Calculations on a sheet of In5GaSe6 with PET-OMat-S (machine-learned potential) yield a heat of formation of -0.5 eV/atom.
Calculations on a (11-20)-oriented surface of trigonal Sr2H3I in P-3m1 (film thickness 10.6 Å) with HSE06 yield a calculated direct band gap of 3.098 eV.
Calculations on a (11-20)-oriented surface of rhombohedral CsK3Cl4 in R-3m (film thickness 4.6 Å) with PET-OMat-S (machine-learned potential) yield a surface formation energy of 0.2 J/m^2.
With r²SCAN, we obtain for the (110) surface of 3C-SiC in F-43m (12.3 Å film, hydrogen-capped) an EA of 3.1 eV.
Calculations on Fe substituting for Mo in HfZrWMo3 in R3m (1 in 12) with RPBE (remark: doubtful: it includes the strain energy of another functional's geometry) yield an energy of substitution of 0.3 eV.
Experimentally, CdTe (F-43m) has an ionisation energy of 5.7 eV. With WC, we obtain for a (10-10)-oriented surface of wurtzite cadmium telluride in P63mc (film thickness 15.8 Å) an E_vac − E_VBM of 5.3 eV.
With HSE06, we obtain for rhombohedral ScGaO3 in R32 a calculated energy band gap of 5.7 eV.
With r²SCAN, we obtain for a 2D slab of rhombohedral palladium bromide in R-3m (3 layers thick) a DOS within ~0.2 eV of E_F of 1.828 states/eV per atom.
With PBE+D3(BJ), we obtain for a sheet of AuBr in P42/ncm (1 layer) an energy of cleavage of 0.3 J/m^2.
With r²SCAN, we obtain for a (1 0 0)-oriented surface of orthorhombic RuC2 in Pmmn (film thickness 5.1 Å) (remark: doubtful: the cells may differ in a second way, such as a distortion that only some of them made, so their differences needn't come from the stated change) a surface formation energy of 3.1 J/m^2.
Calculations on P substituting for S (site 4 of 7) in W4S7Se in Cm (1 in 14) with PBE+D3(BJ) yield an energy of substitution of 1.8 eV.
Experiment gives AlF3 (trigonal, R-3c) a density of 3.1 g/cm³. With r²SCAN, we obtain for AlF3 in Pm-3m a unit-cell edge length a of 3.592 Å, a crystallographic density D_x of 3.008 g cm⁻³, an average nearest-neighbor distance ⟨d_NN⟩ of 1.796 Å and a F–neighbour distance averaged over the 2 closest atoms of 1.796 Å.
Calculations on a (1 0 0)-oriented surface of monoclinic Ti3Ta2NbC6 in C2/m (film thickness 14.0 Å) with PBEsol yield a DOS within ~0.2 eV of E_F of 0.370 states/eV per atom.
Experimentally, CuO (C2/c) has a work function of 5.34 eV (photoelectric threshold of semiconductor, surface possibly not fully clean). Calculations on the (101) surface of CuO in P42/mmc (10.1 Å film) with PBE yield a workfunction of 5.6 eV.
With PBEsol, we obtain for the (110) surface of InN in F-43m (7.1 Å film) an E_vac − E_VBM of 5.4 eV.
With LDA, we obtain for a 2D slab of monoclinic Ga4Se3S in Cm (4 layers thick) an orientationally averaged effective hole mass (harmonic average) of 3.002 m₀.
Calculations on a (1 1 1)-oriented surface of cubic Cu3Pt in Pm-3m (film thickness 4.3 Å) with PBE yield an average nearest-neighbor distance ⟨d_NN⟩ of 2.578 Å, a film thickness (nucleus to nucleus) of 2.184 Å and a shortest interatomic distance of 2.572 Å.
Calculations on Li5CuNb2S8 in P-4m2 (far pair) with LDA (remark: doubtful: it includes the strain energy of another functional's geometry) yield a binding energy E_b of the defect pair (negative for attraction) of 0.112 eV.
Calculations on Nb-site Mo (Mo_Nb) in sulvanite copper niobium selenide (site fraction 1/4) with r²SCAN yield a net spin magnetization integrated over the cell of 0.999 μB and a highest spin moment of any atom of 0.714 μB.
Calculations on the neutral F self-interstitial (F_i) in rhombohedral CdPtF6 in R-3 (vs. pure elements, 32 atoms/cell) with SevenNet-0+D3(BJ) (machine-learned potential) yield a formation enthalpy of 0.1 eV.
Calculations on the (11-20) surface of Ni4InSb in P-6m2 (6.4 Å film) with PET-OMat-S (machine-learned potential) yield a surface formation energy of 1.0 J/m^2.
Calculations on Si substituting for N (next to 4 In, 1 Sc and 1 Y) in YScInN3 in I4mm (1 in 15) with PBEsol yield a net spin magnetization integrated over the cell of 1 μB and a highest spin moment of any atom of 0.235 μB.
Calculations on tetragonal WIrO4 in I41md with PBE yield a K_0 of 244 GPa.
Calculations on the (100) surface of TiSi in Cmmm (5.4 Å film) with LDA (remark: doubtful) yield a DOS within ~0.2 eV of E_F of 0.893 states/eV per atom.